the reaction H2O2* → 2 OH* on Rh(111) precovered with 1.9 (Cp) per nm², 1.57 nm² cell by r2SCAN+rVV10//rev-vdW-DF2 (remark: not checked against measurements; the slab's lower magnetic state isn't used) → ΔE_rxn (species adsorbed separately) -3.05 eV